{"compound": "monoclinic Pb2Sn2MgCdSe6", "space_group": "C2", "method": "optB88-vdW", "remark": "doubtful: it includes the strain energy of another functional's geometry", "ΔEf [eV atom⁻¹]": -0.69}
{"compound": "alpha′-Ag3In", "space_group": "Pm-3m", "method": "HSE03", "computed band gap [eV]": 0.00}
{"compound": "UPb", "space_group": "Pm-3m", "method": "r²SCAN", "ΔEf [eV atom⁻¹]": -0.03, "experimental value": "UPb (phase not stated): formation enthalpy = -37.6 kJ/mol, or -0.195 eV/atom (298 K)"}
{"compound": "trigonal SiSb4Se7", "space_group": "P-3m1", "method": "r2SCAN+rVV10", "average volume per atom [A^3/atom]": 25.9}